Simulation summary

## Ge(100)-(2×1) slab with one OH at the same end of every dimer in a row and one H at the opposite end, C atom (in C2H6In; bonded to 3 H and In; one of 2 alike) of reacted InMe3 (split into C2H6In (on O) and CH3 (on Ge)), adsorption density 0.78 nm⁻²
HSE06 ΔSCF on r²SCAN+rVV10 geometries results
remark: its lab check passed, but had no case like this; other products may be lower
BE(C 1s) relative to E_vac of the surface prior to adsorption (single-line experimental calibration): 288.55 eV

## surface-hydroxylated m-ZrO2(-111) (4.5 OH_br/nm²), C atom (bonded to H, N and C, and to Zr of the surface) of intact adsorbed pyrrole, adsorption density 0.75 nm⁻²
HSE06 ΔSCF on r²SCAN+rVV10 geometries results
remark: its lab check passed, but had no case like this
BE(C 1s) relative to E_vac of the surface prior to adsorption (single-line experimental calibration): 289.82 eV